First-principles data

Formula	Symmetry	Functional	Result	experiment
TlLuS$_{2}$	R$\bar{3}$m	r2SCAN meta-GGA	electronic permittivity 6.72; lowest optical vibration 41 cm⁻¹; top vibration frequency 289 cm⁻¹	-
Li$_{2}$SiN$_{2}$	I$\bar{4}$2d	r2SCAN+rVV10	theoretical band gap 5.05 eV	-
KNaAu	Fmmm	r2SCAN meta-GGA	energy of formation -0.21 eV/atom	-
Rb$_{2}$Po$_{2}$O$_{5}$	Pba2	HSE06 hybrid DFT	theoretical band gap 2.29 eV	-
CaSc$_{2}$S$_{4}$	Pnma	r2SCAN meta-GGA	energy of formation -2.27 eV/atom	-
tetragonal caesium azide	-	r2SCAN meta-GGA	density 3.33 g/cm³; energy above competing phases -6 meV/atom; cohesive energy 3.95 eV/atom	density 3.5 g/cm³ (approximate)
Rb2PtSb2	Cmcm	r2SCAN+rVV10	net moment 0.00 μB/atom	-
cesium palladium iodide (Cs2PdI6)	I4/mmm	HSE06 hybrid DFT	theoretical least direct gap 1.30 eV	-